DFT results

MgPt2 (space group Cmcm) was studied in r2SCAN, where its absorption of a small sphere in water (400 to 700 nm) equals 14 μm²/μm³ and its absorption of a small sphere in water (700 to 1350 nm) equals 4.4 μm²/μm³.